{"formula": "BaNbVO6", "sg": "Pc, monoclinic", "xc": "DFT (r2SCAN)", "electronic permittivity": 4.89, "lowest optical vibration at Γ [cm⁻¹]": 55, "highest vibration at Γ, with the longitudinal shift [cm⁻¹]": 962, "mean frequency of the polar vibrations [cm⁻¹]": 90}
{"formula": "HfZrSe3S3", "sg": "Pm", "xc": "DFT (r2SCAN)", "electronic permittivity": 8.77}
{"formula": "Hf2BeSi", "sg": "P2_1/m, monoclinic", "xc": "DFT (r2SCAN)", "volume [Å³ per atom]": 16.2}
{"formula": "AlB2-type LuB2", "sg": "P6/mmm, hexagonal", "xc": "phonons alone in PBEsol, at 300 K", "mean free path of electrons at 300 K [nm]": 11.9}
{"formula": "UOBr4", "sg": "I4/m, tetragonal", "xc": "r2SCAN+D4", "energy of formation [eV per atom]": -1.71}
{"formula": "Tl2SnCl4F2", "sg": "C2/m, monoclinic", "xc": "r2SCAN+rVV10", "volume [Å³ per atom]": 24.2}
{"formula": "LiPt2", "sg": "Fd-3m, cubic", "xc": "DFT (PBE)", "density [g/cm³]": 12.83, "energy above competing phases [meV/atom]": 52, "cohesive energy [eV/atom]": 4.66, "states at Fermi level [per eV per atom]": 0.36}
{"formula": "KB4N4", "sg": "P-6m2", "xc": "DFT (r2SCAN)", "energy of formation [eV per atom]": -1.19}
{"formula": "Ca2Ge2Bi", "sg": "P4/mbm, tetragonal", "xc": "DFT (PBEsol)", "calculated band gap [eV]": 0.00}
{"formula": "CuZnGeSi2As5", "sg": "P1, triclinic", "xc": "hybrid DFT (HSE06)", "calculated least direct gap [eV]": 1.16, "density [g/cm³]": 4.89, "energy above competing phases [meV/atom]": 9}
{"formula": "InGeTe3", "sg": "R-3, rhombohedral", "case": "start: r²SCAN", "xc": "G0W0 from r2SCAN", "least direct gap by G0W0 from r2SCAN [eV]": 1.34, "excess of the least direct gap over the band gap by G0W0 from r2SCAN [eV]": 0.09}
{"formula": "Hf5Si3N", "sg": "P6_3/mcm, hexagonal", "xc": "r2SCAN+rVV10", "density [g/cm³]": 11.39, "energy above competing phases [meV/atom]": -17, "cohesive energy [eV/atom]": 6.99, "states at Fermi level [per eV per atom]": 0.30}